Simulation summary

At the PBEsol level, CuPt-ordered InAlP2 shows a c33 of 144.1 GPa, a c44 of 33.28 GPa, a Poisson's ratio ν_H in the Hill approximation of 0.285, an empirically estimated Vickers hardness of 5.733 GPa, a longitudinal acoustic velocity (polycrystalline average) of 5.837 km/s and a polycrystalline shear wave velocity of 3.200 km/s.
According to HSE06@PBE, rhombohedral AgNaBr2 (space group R-3m) (at the lattice parameters of AgNaCl2) has a theoretical VBM–CBM gap of 3.80 eV.
According to PET-OMat-S (machine-learned potential), trigonal YAl3Ga2N6 (space group P3m1) ((0001) plane strained biaxially by -3.6%) has a mean atomic volume of 9.3 Å3/atom.
At the PBEsol level, rhombohedral zinc silicon nitride (ZnSiN2) (space group R-3m) ((0001) biaxial strain, ε_∥ = -3%, ε_⊥ = 0) shows a theoretical VBM–CBM gap of 2.92 eV.
According to MACE-MPA-0+D3(BJ) (machine-learned potential), SnPtS2Se2 (space group P2/m) has a Voigt–Reuss–Hill shear modulus of 25.84 GPa and an isotropic Young's modulus in the Voigt–Reuss–Hill (VRH) scheme of 66.88 GPa.
According to PBE, monoclinic IrCuAl (space group C2/m) (at 4 gigapascals) has an average DOS within approximately ±0.2 eV of the Fermi level of 0.523 states/eV per atom.
According to LDA, orthorhombic Sr2CaRu3O9 (space group Cmmm) has an average DOS within approximately ±0.4 eV of the Fermi level of 0.725 states/eV per atom, an electron spin polarization in an energy window around E_F of 2.31 % and a maximum spin magnetic moment on a single atom of 0.728 μ_B.
At the PET-MAD-S 1.6 (machine-learned potential) level, orthorhombic MgZnHgTe3 (space group C222_1) shows a heat of formation of -0.62 eV per atom.